Calculated properties

Rb3LiAg2Si3Te9 [P213] | r2SCAN+rVV10 | net magnetic moment: 0.00 μB/atom